First-principles data

| crystal | symmetry | system | functional | remark | result |
|---|---|---|---|---|---|
| stannite-type AZTS | - | - | TASK | - | calculated Eg 1.31 eV |
| ordered K₀.₅Na₀.₅SbO₃ | R3̄, no. 148 | wavelength: 248, thickness: 2000, diameter: 50, bias: 3, gap: HSE06, bands: semilocal | a photodiode's simulation (drift-diffusion, with HSE06's gap and AMSET on r2SCAN's bands) | - | photodiode 3 dB bandwidth 2.84 GHz; QE at 248 nm 100 %; bandwidth-efficiency product 2.84 GHz; saturation photocurrent density 208.8 A/cm² |
| Ti₄SiN₃ | P6₃/mmc, no. 194 | - | anisotropic Eliashberg theory in r2SCAN | - | anisotropic Migdal–Eliashberg critical temperature Tc calculated with r²SCAN 7.1 K |
| LiAu₂Tl(1 0 2) | Pmma, no. 51 | - | r²SCAN | perhaps lowered by a distortion | surface formation energy 0.41 J/m2 |
| Mg3N2 | R3m | - | r²SCAN | - | compression modulus 115 GPa |
| SrPbNdCoTi₂O₉ | P3c1, no. 158 | - | r2SCAN+rVV10 | 4f levels left out | calculated Eg 1.95 eV |
| IrPtP₄ | P2₁/c, no. 14 | - | HSE | - | calculated direct gap Eg^dir 1.31 eV; calculated Eg (with SOC) 0.96 eV |
| Mo₂Tc | P3̄m1, no. 164 | - | linear response in PBEsol | - | electron-phonon coupling constant λ 1.63 |